DFT results

With MACE-MPA-0 (machine-learned potential), we obtain for cubic LiAgO (space group No. 216) a mixing energy relative to Li2O and Ag2O in the Fm-3m structure of 199.8 meV/atom.